Computed values

1. TlNpO2(CO3) [P63/mmc]: r2SCAN+U mean atoms-in-molecules (AIM) charge on Tl 0.86 e, mean atoms-in-molecules (AIM) charge on Np 2.65 e, mean atoms-in-molecules (AIM) charge on C 2.35 e, mean atoms-in-molecules (AIM) charge on O -1.17 e
2. Sr2Ag3ZnSn4 [P-4m2]: r2SCAN mean atoms-in-molecules (AIM) charge on Sr 1.42 e, mean atoms-in-molecules (AIM) charge on Ag -0.57 e, mean atoms-in-molecules (AIM) charge on Zn -0.01 e, mean atoms-in-molecules (AIM) charge on Sn -0.28 e